First-principles data

Formula; System; Method; Remark; Result
clean AlN(10-10) surface; "Ta atom (in C8H24N4Ta; bonded to 4 N, and to N of the surface) of reacted Ta(NMe2)5 (split into C8H24N4Ta (on Al and N) and C2H6N (on Al)), coverage 0.59 per nm²"; r²SCAN on r²SCAN+rVV10 geometries; "other products may be lower; less sure, as electrons probably drifted into a level that the hole pulls down"; "Bader charge of Ta with the core hole (hole charge included) 2.20 e; ΔN_Bader of the adsorbate (core-hole state minus ground state, overestimates charge transfer) 0.57"
pristine p(2×2)-reconstructed Si(100) with buckled dimers; "Ta atom (in C12H29N3Ta; bonded to 3 N, and to Si of the surface) of reacted Ta(NtBu)(NEt2)3 (split into C12H29N3Ta (on Si) and C4H10N (on Si)), coverage 0.42 per nm²"; r²SCAN on r²SCAN+rVV10 geometries; "other products may be lower; less sure, as electrons probably drifted into a level that the hole pulls down"; "Bader charge of Ta with the core hole (hole charge included) 1.57 e; ΔN_Bader of the adsorbate (core-hole state minus ground state, overestimates charge transfer) 0.81"
adsorbate-free cubic-phase TaN(100) with structural distortion; "surface Ta atom (bonded to 5 N, and to Cl of the adsorbate; 0.7 Å below the adsorbate-free surface's top heavy atom; one of 2 alike) beside intact adsorbed MoOCl4, coverage 0.65 per nm²"; r²SCAN on r²SCAN+rVV10 geometries; "the thin slab distorts; the surface is metastable, as it has a lower form; partly dissociated, with a bond stretched by over 18%; at best metastable, as a reacted form is lower"; "Bader effective charge of tantalum in the ground state 1.99 e; Bader charge of Ta with the core hole (hole charge included) 1.49 e"
clean Ta(110) surface; "surface Ta atom (bonded to 9 Ta, and to O and N of the adsorbate; 0.2 Å above the adsorbate-free surface's top heavy atom) beside reacted NO (split into N (on Ta) and O (on Ta)), coverage 0.81 per nm²"; r²SCAN on r²SCAN+rVV10 geometries; other products may be lower; "Bader effective charge of tantalum in the ground state 0.79 e; Bader charge of Ta with the core hole (hole charge included) 0.19 e"